Calculated properties

| Compound | Symmetry | Case | Functional | Result |
|---|---|---|---|---|
| InGaSe2 | R3m | freestanding sheet, 3-layer-thick film | PBE+D3(BJ) | mean distance to the nearest neighbour 2.573 Å; height between the outermost atoms 21.40 Å; mean spacing of the layers 8.140 Å |
| CdHgSTe(11-20) surface | P3m1 | 8.7 Å thick film | DFT (PBEsol) | mean distance to the nearest neighbour 2.559 Å; distance between the film's outermost nuclei 7.508 Å; shortest distance between two atoms 2.459 Å |
| 1T-PtTe2(10-10) surface | - | 14.0 Å thick film | DFT (PBE) | mean distance to the nearest neighbour 2.680 Å; distance between the film's outermost nuclei 12.70 Å; shortest distance between two atoms 2.660 Å |
| WMo3(0001) surface | R-3m | 3.7 Å thick film | DFT (PBE) | mean distance to the nearest neighbour 2.465 Å; distance between the film's outermost nuclei 2.409 Å; shortest distance between two atoms 2.300 Å |
| RuPdGe2(010) surface | Pmn21 | 17.4 Å thick film | r2SCAN meta-GGA | mean distance to the nearest neighbour 2.482 Å; distance between the film's outermost nuclei 16.43 Å; shortest distance between two atoms 2.456 Å |
| CaAgAs(11-20) surface | P63/mmc | 6.6 Å thick film | r2SCAN meta-GGA | mean distance to the nearest neighbour 2.702 Å; distance between the film's outermost nuclei 4.922 Å; shortest distance between two atoms 2.534 Å |
| BaAgO2(001) surface | Cmcm | 6.6 Å thick film | DFT (PBE) | mean distance to the nearest neighbour 2.190 Å; distance between the film's outermost nuclei 4.573 Å; shortest distance between two atoms 1.980 Å |
| InGaSb2(11-20) surface | P3m1 | 8.9 Å thick film | DFT (PBEsol) | mean distance to the nearest neighbour 2.680 Å; distance between the film's outermost nuclei 7.538 Å; shortest distance between two atoms 2.614 Å |
| NbMoSe4 | Cm | sheet, 2 layers | PBE+D3(BJ) | mean distance to the nearest neighbour 2.547 Å; height between the outermost atoms 9.616 Å; mean spacing of the layers 6.212 Å |
| Fe | - | thin film exposing the (110) face, approximately 8 Å thick, with Co on the outermost Fe sites | DFT (PBE) | mean distance to the nearest neighbour 2.400 Å; height between the outermost atoms 5.939 Å; distance from a replaced site to the nearest atom of the rest of the film 2.400 Å |
| Y2PtPdBi2 | R3m | (11-20) surface, 9.4 Å film | DFT (PBEsol) | mean distance to the nearest neighbour 2.781 Å; distance between the film's outermost nuclei 7.431 Å; shortest distance between two atoms 2.680 Å |
| Be3HgS2Se2 | R3m | (11-20) surface, 7.3 Å film | DFT (PBEsol) | mean distance to the nearest neighbour 2.157 Å; distance between the film's outermost nuclei 7.039 Å; shortest distance between two atoms 2.020 Å |
| Cu2Zn(001) surface | Cmcm | 7.4 Å thick film | DFT (PBEsol) | mean distance to the nearest neighbour 2.518 Å; distance between the film's outermost nuclei 5.551 Å; shortest distance between two atoms 2.510 Å |
| MoP2(010) surface | Cmc21 | 22.3 Å thick film | DFT (PBEsol) | mean distance to the nearest neighbour 2.268 Å; distance between the film's outermost nuclei 21.24 Å; shortest distance between two atoms 2.154 Å |
| Sr2CuO2I2 | I4/mmm | sheet, 2 layers | PBE+D3(BJ) | mean distance to the nearest neighbour 2.565 Å; height between the outermost atoms 16.61 Å; mean spacing of the layers 9.793 Å |
| InLiO(110) surface | P4/mmm | 10.7 Å thick film | DFT (PBE) | mean distance to the nearest neighbour 2.113 Å; distance between the film's outermost nuclei 9.169 Å; shortest distance between two atoms 1.967 Å |
| Fe3Co2 | - | thin film exposing the (0001) face, ~8 Å slab cut parallel to {111} of the cubic parent structure, with Ni occupying the outermost Co sites | DFT (PBE) | mean distance to the nearest neighbour 2.384 Å; height between the outermost atoms 7.044 Å; distance from a replaced site to the nearest atom of the rest of the film 2.303 Å |
| Cd5S4Te(11-20) surface | R3m | 4.2 Å thick film | DFT (PBEsol) | mean distance to the nearest neighbour 2.481 Å; distance between the film's outermost nuclei 3.246 Å; shortest distance between two atoms 2.447 Å |
| Sr4CuCoN4 | C2/m | (100) surface, 18.6 Å film | r2SCAN meta-GGA | mean distance to the nearest neighbour 2.092 Å; distance between the film's outermost nuclei 16.35 Å; shortest distance between two atoms 1.666 Å |
| Sn2F3I | Cmcm | (110) surface, 4.1 Å film | DFT (PBEsol) | mean distance to the nearest neighbour 2.289 Å; distance between the film's outermost nuclei 2.531 Å; shortest distance between two atoms 2.096 Å |
| corundum (Al2O3) | - | (0001) surface, 8.7 Å thick film | DFT (PBEsol) | mean distance to the nearest neighbour 1.798 Å; distance between the film's outermost nuclei 6.682 Å; shortest distance between two atoms 1.700 Å |
| HfTiSSe3 | Pm | sheet, 1 layer | PBE+D3(BJ) | mean distance to the nearest neighbour 2.531 Å; height between the outermost atoms 3.257 Å; lattice constant a 3.583 Å; lattice constant b 12.40 Å |
| hexagonal FeSe(10-10) surface | P63/mmc | 13.3 Å thick film | DFT (PBE) | mean distance to the nearest neighbour 2.456 Å; distance between the film's outermost nuclei 12.34 Å; shortest distance between two atoms 2.274 Å |
| Cu3Ni | - | thin film exposing the (111) face, approximately 8 Å thick, with Ag on the outermost Cu sites | DFT (PBEsol) | mean distance to the nearest neighbour 2.463 Å; height between the outermost atoms 6.756 Å; distance from a replaced site to the nearest atom of the rest of the film 2.538 Å |